First-principles data

Task: estimate the MACE-MPA-0 (machine-learned potential) result for monoclinic Co16FeMn [C2/m, #12].
Answer: ΔE_f 0.02 eV atom⁻¹

Q: What does LDA give for hexagonal ordered W0.25Mo0.75Se2 [P-6m2, #187]?
A: The ΔE_f is -0.71 eV atom⁻¹.

Task: estimate the r²SCAN+D3(BJ) result for triclinic C5H9NO3S [P1, #1].
Answer: ΔE_f -0.49 eV atom⁻¹

Q: What does rVV10 give for monoclinic HfSe4W [P2/m, #10]?
A: The ΔE_f is -0.68 eV atom⁻¹.

Q: What does r²SCAN give for tetragonal Ge2Ti2W [P4/mbm, #127]?
A: The ΔE_f is -0.52 eV atom⁻¹.

Task: estimate the MACE-MPA-0 (machine-learned potential) result for hexagonal AgAuK2S2 [P-6m2, #187].
Answer: ΔE_f -0.65 eV atom⁻¹

Q: What does r²SCAN give for trigonal C5HfMoSi3 [P3m1, #156]?
A: The ΔE_f is -0.08 eV atom⁻¹.

Task: estimate the r²SCAN result for BaSrMg2Ag2 [Cmmm].
Answer: ΔE_f -0.19 eV atom⁻¹